Calculated properties

* Sc2CI2 in R-3m, started as C2/m: RPA@r²SCAN ΔE relative to P-3m1 -5.02 meV per atom
* Ge3Sn4 in R3c, rhombohedral: TM (remark: doubtful: it includes the strain energy of another functional's geometry) ΔE relative to P-3m1 19.70 meV per atom
* O1-NiO2 in P-3m1, started as C2/m: GAM (remark: doubtful: it includes the strain energy of another functional's geometry) ΔE relative to P-3m1 -0.01 meV per atom
* Zn2InSb2 (zinc indium antimonide) in Fmm2, orthorhombic: hybrid DFT (HSE06) (remark: doubtful: it includes the strain energy of another functional's geometry) ΔE relative to P-3m1 50.61 meV per atom